{"formula": "amorphous InZnO_x (In/Zn = 5/1)", "case": "Zn atom (bonded to 4 O; 3.48 Å from the defect) at an O vacancy holding one H (charge +1; as H on metal; the missing O was bonded to 3 In and 1 Zn; nearest metals In at 1.8 Å, In at 2.0 Å, Zn at 2.2 Å, In at 2.4 Å and In at 3.4 Å)", "xc": "HSE06 on r2SCAN geometries", "remark": "such values missed their lab check; a learned potential made the glass; includes a lasting rearrangement of the glass", "⁶⁷Zn quadrupolar coupling constant C_Q [MHz]": -24.4}
{"formula": "Al-doped rocksalt Zn0.67Mg0.33O with Al on 12.5% of cation sites and charge-compensating cation vacancies on 6.25%", "case": "0 GPa, Zn23Mg16Al6O48 quasirandom supercell, single configuration", "xc": "r2SCAN+rVV10", "Zn effective coordination number": 5.5, "average bond length of Zn [Å]": 2.092, "Mg effective coordination number": 5.8, "average bond length of Mg [Å]": 2.087, "Al effective coordination number": 5.6, "average bond length of Al [Å]": 1.937}
{"formula": "InGaZnO4", "sg": "R3m", "case": "cleavage on the (0001) plane, cation-ordered R3m structure, cut between atomic planes 1.96 Å apart, with O outermost on one side and Ga and O on the other", "xc": "r2SCAN+rVV10 on r2SCAN geometries", "remark": "not checked against measurements; may depend on the slab's thickness", "unrelaxed cleavage energy (total for both faces) [J/m2]": 4.75}
{"formula": "unpassivated GaN(10-10) surface", "case": "etch step (*N)2(*NH)GaF → the surface without it + GaF(g) (GaF leaving; once the site has reacted with 1 HF), simulation cell of 0.99 nm²", "xc": "rev-vdW-DF2//r2SCAN+rVV10", "remark": "not checked against measurements; it's only for a move to another site", "ΔE to the adsorbed products, before desorption [eV]": 3.26}